DFT results

Task: estimate the r2SCAN+SOC result for Ti₅Se₄(001) surface in I4/m (3.4 Å thick film).
Answer: electron affinity 3.68 eV

Q: What does r2SCAN meta-GGA give for HfZr5O6 in P-62m?
A: The volume is 12.8 Å³ per atom.

Q: What does BEEF-vdW give for FeRh₄ZnSn₂ in P4/mmm?
A: The calculated band gap is 0.00 eV.

Q: What does PET-MAD-S 1.6 (machine-learned potential) give for Ga₃Al₂As₅ in I4̄m2?
A: The volume is 22.9 Å³ per atom.

Measurements on CdSiAs2 (I-42d) find a band gap of 1.52 eV (chalcopyrite, 300 K, direct, undoped).
Task: estimate the DD-RSH-CAM result for chalcopyrite CdSiAs₂ in I4̄2d.
Answer: calculated band gap 1.29 eV

Task: estimate the r2SCAN+SOC result for La2IrSn8 in Cmmm.
Answer: density of states within about 0.4 eV of the Fermi level 0.401 states/eV per atom

Task: estimate the rMS-RPBEl result for HgSb2 in I41/amd (remark: doubtful).
Answer: density of states within about 0.2 eV of the Fermi level 0.394 states/eV per atom

Q: What does DFT (PBEsol) give for the (101) surface of PtAu5Ag4 in P4/mmm (11.3 Å film)?
A: The surface energy is 1.33 J/m².

Q: What does HISS give for Ba₃Fe₂InO₉ in P3̄m1?
A: The density of states within about 0.4 eV of the Fermi level is 0.093 states/eV per atom, the spin polarisation near the Fermi level is 99.84 % and the largest spin moment on one atom is 3.575 μB.

Task: estimate the HSE06 hybrid DFT result for Y₇Ni₂Te₂ in Imm2.
Answer: density of states within about 0.4 eV of the Fermi level 0.639 states/eV per atom

Task: estimate the HSE06 hybrid DFT result for the neutral Ge vacancy (site 3 of 3) in Sn₂Ge₃Si₇ in Pm (periodic cell with 24 atoms).
Answer: calculated gap between filled and empty levels 0.000 eV

Task: estimate the optB88-vdW result for CoNiCu₂ in R3̄m (remark: doubtful: it includes the strain energy of another functional's geometry).
Answer: energy of formation 0.09 eV per atom